DFT results

DFT (PBE) predicts that Nb4Ta3N7 (I4/mmm) has a cell parameter a of 3.109 Å, a c-axis length of 31.33 Å, a mass per unit volume of 11.10 g cm⁻³, an average nearest-neighbor distance of 2.192 Å, a shortest Nb–X distance (X in the first shell) of 2.214 Å and a maximum first-shell Nb–neighbour separation r_max of 2.338 Å.

DFT (PBE) gives HfTiO4 (P21/m) (-2.4% biaxial strain in the (010) plane) a cell parameter a of 5.944 Å, a lattice parameter b of 3.685 Å, a c-axis length of 6.760 Å, a mass per unit volume of 7.012 g cm⁻³, an average nearest-neighbor distance of 1.898 Å and a shortest Ti–X distance (X in the first shell) of 1.744 Å. In the lab, unstrained HfTiO4 (Pbcn) shows a density of 7.21 g/cm³.

DFT (PBE) gives LiZrNbAg (Pmm2) (+2% biaxial strain in the (100) plane) a cell parameter a of 2.740 Å, a lattice parameter b of 4.540 Å, a c-axis length of 12.09 Å, a mass per unit volume of 6.600 g cm⁻³, an average nearest-neighbor distance of 2.701 Å and a shortest Li–X distance (X in the first shell) of 2.652 Å.

r2SCAN meta-GGA gives Mg2STe (P4/mmm) a cell parameter a of 3.983 Å, a c-axis length of 5.585 Å, a mass per unit volume of 3.903 g cm⁻³, an average nearest-neighbor distance of 2.793 Å, a shortest Te–X distance (X in the first shell) of 2.793 Å and a maximum first-shell Te–neighbour separation r_max of 2.816 Å.

DFT (PBEsol) gives NiRu5Ti4 (P4/mmm) ((110) in-plane biaxial strain of -0.5%) a cell parameter a of 3.052 Å, a c-axis length of 14.67 Å, a mass per unit volume of 9.183 g cm⁻³, an average nearest-neighbor distance of 2.581 Å, a shortest Ru–X distance (X in the first shell) of 2.533 Å and a maximum first-shell Ru–neighbour separation r_max of 3.052 Å.

DFT (PBEsol) gives Co3Pt2Cu3 (P-4m2) (+0.75% uniaxial strain along [001]) a cell parameter a of 3.631 Å, a c-axis length of 7.327 Å, a mass per unit volume of 13.02 g cm⁻³, an average nearest-neighbor distance of 2.557 Å, a shortest Pt–X distance (X in the first shell) of 2.547 Å and a maximum first-shell Pt–neighbour separation r_max of 2.612 Å.

DFT (PBEsol) gives beta-cristobalite silica (Fd-3m) ((111) in-plane biaxial strain of +1%) a cell parameter a of 7.462 Å, a mass per unit volume of 1.922 g cm⁻³, an average nearest-neighbor distance of 1.613 Å, a shortest Si–X distance (X in the first shell) of 1.609 Å, a maximum first-shell Si–neighbour separation r_max of 1.618 Å and a (111) out-of-plane strain of -0.729 %. Experiment gives unstrained SiO2 (α-cristobalite (cubic), Fd-3m) a = 7.16 Å (high-temperature cubic form). Experiment gives unstrained SiO2 (β-cristobalite (high), Fd-3m) a density of 2.2 g/cm³ (high-temperature phase).

DFT (PBEsol) predicts that Sr2N (strontium subnitride) (R-3m) has a cell parameter a of 3.790 Å, a c-axis length of 20.67 Å, a mass per unit volume of 3.667 g cm⁻³ and an average nearest-neighbor distance of 2.576 Å. When Sr2N (R-3m) is measured, a = 3.857, c = 20.696 Å (anti-CdCl2 type, neutron powder diffraction) and the density is 3.547 g/cm³ (X-ray).